{"formula": "β-Si3N4", "sg": "P63/m", "case": "Al on Si's site next to C on Si's site", "xc": "hybrid DFT (HSE06)", "remark": "the host may rearrange around Al_Si–C_Si(+1)", "(0/1+) CTL above the VBM [eV]": 0.14, "(0/1+) CTL below the CBM [eV]": 5.64}
{"formula": "cubic BAs", "sg": "F-43m", "case": "vacancy of As next to a vacancy of B", "xc": "DFT (r2SCAN)", "remark": "v_As–v_B can rearrange into a lower defect", "(0/1+) CTL above the VBM [eV]": -0.09}